Simulation summary

1. m-HfO₂, interstitial Rh atom, charge 0, spin 1/2, about C1 symmetry, nucleus: O with 3 Hf at 2.09 to 2.23 Å and 1 Rh at 2.11 Å, 2.11 Å from the atom with the most spin: DD-PBE0 on HSE06 geometries (remark: this charge is never the stable one) isotropic ¹⁷O hyperfine coupling a -24.2 MHz, axial ¹⁷O hyperfine coupling b (A∥ = a + 2b) -9.90 MHz, quadrupole coupling eQVzz/h of ¹⁷O -2.79 MHz, net spin on the atom (in its Voronoi cell) 0.055 electrons
2. θ-Al₂O₃ [C2/m], N-vacancy pair (N(O)–Va(Al)), charge -1, spin 1/2, on the Al site with 4 O at a mean 1.77 Å and the O site with 3 Al at a mean 1.79 Å, about C1 symmetry, nucleus: O with 3 Al at 1.76 to 1.89 Å, 3.12 Å from the atom with the most spin: DD-PBE0 on HSE06 geometries (remark: this charge is never the stable one) isotropic ¹⁷O hyperfine coupling a -4.19 MHz, axial ¹⁷O hyperfine coupling b (A∥ = a + 2b) -2.42 MHz, quadrupole coupling eQVzz/h of ¹⁷O 2.75 MHz, net spin on the atom (in its Voronoi cell) 0.014 electrons
3. ordered Hf₀.₅Zr₀.₅O₂ [Pc], Si-W pair (Si(Hf)–W(Hf)), polar orthorhombic phase, Hf and Zr in alternate (001) planes, charge 0, spin 1, about C1 symmetry, nucleus: O with 1 W at 2.08 Å, 2 Zr at 2.15 to 2.23 Å and 1 Hf at 2.24 Å, 2.08 Å from the atom with the most spin: DD-PBE0 on HSE06 geometries isotropic ¹⁷O hyperfine coupling a 1.48 MHz, axial ¹⁷O hyperfine coupling b (A∥ = a + 2b) 1.96 MHz, net spin on the atom (in its Voronoi cell) 0.065 electrons
4. m-ZrO₂, Os at the Zr position, charge +3, spin 1/2, about C1 symmetry, nucleus: O with 1 Os at 2.11 Å, 3 Zr at 2.22 to 2.35 Å and 2 O at 2.34 to 2.39 Å, 2.11 Å from the atom with the most spin: HSE06 isotropic ¹⁷O hyperfine coupling a 2.18 MHz, axial ¹⁷O hyperfine coupling b (A∥ = a + 2b) 3.39 MHz, quadrupole coupling eQVzz/h of ¹⁷O -6.46 MHz, field-gradient asymmetry η 0.16, net spin on the atom (in its Voronoi cell) -0.005 electrons, net p spin on the atom (in its PAW sphere) -0.011 electrons